DFT results

Task: estimate the ωB97M-V/SMD//B3LYP-D4 result for the reaction intermediate for oxidation of the Ga-As bond in Ga(OH)₂(H₂O)-AsH₂ (GaAs cluster) by aqueous H₂O₂ (6 further explicit waters, etchant at 1 mol/L, multistep oxidation; at this point: with the bond whole and a new group other than water on the metal).
Answer: Wiberg bond index of the Ga–As bond to the leaving group 0.99, central Ga atomic charge (IAO) 1.05 e and IAO charge on the leaving As -0.10 e